First-principles data

Ca1 Fe2 P2 (I4/mmm, no. 139)
functional: r²SCAN
remark: With all its spins parallel, the crystal lies 62 meV per spin above this order in r2SCAN, which is far less than in the model. So its spins don't follow the model, and none of these values can be relied on
average iron spin moment with its induced spin polarisation included: 2.21 Bohr magnetons

KS6Br (P-1)
functional: r2SCAN+rVV10
in-plane electron mass: 0.97 m_0
electron effective mass m_n* (density of states): 2.7 m_0
conduction band effective density of states N_c at 300 K: 1.1e+20 cm^-3
gap to the next-higher conduction band: 0.03 eV
effective hole mass: 1.9 m_0
in-plane hole effective mass: 1.7 m_0

Ga1 Rh1 Zr1 (P6_3/mmc, no. 194)
functional: r²SCAN
ε_2^inter(0.5 eV): 75
ε_2^inter(0.75 eV): 61
ε_2^inter(1 eV): 33
ε_2^inter(1.25 eV): 24
ε_2^inter(1.5 eV): 20
ε_2^inter(2 eV): 16

Ge2 Rh2 Y3 (Pbcm, no. 57)
functional: r²SCAN
yttrium 4d density of states at the Fermi energy per eV per yttrium atom: 0.69
rhodium 4d density of states at the Fermi energy per eV per rhodium atom: 0.42
germanium 4s density of states at the Fermi energy per eV per germanium atom: 0.020
germanium 4p density of states at the Fermi energy per eV per germanium atom: 0.32